β-Si3N4 (0001) with surface densities of 6.0 nm⁻² for NH2 and 6.0 nm⁻² for NH, surface N atom (bonded to H and Si, and to Si of the adsorbate; donating an H bond to N; 0.1 Å below the adsorbate-free surface's top heavy atom) beside the adsorbed product of the step N-H* + SiCl4 → N-SiCl3* + HCl, 0.67 nm⁻² coverage by PBEsol ΔSCF on r2SCAN+rVV10 geometries (remark: its lab check passed, but had no case like this; the product may have lower forms) => core-level N 1s binding energy (from the vacuum level of the adsorbate-free surface, calibrated to one measured line) 401.75 eV, core-level N 1s binding-energy shift (relative to the substrate's own line) 1.20 eV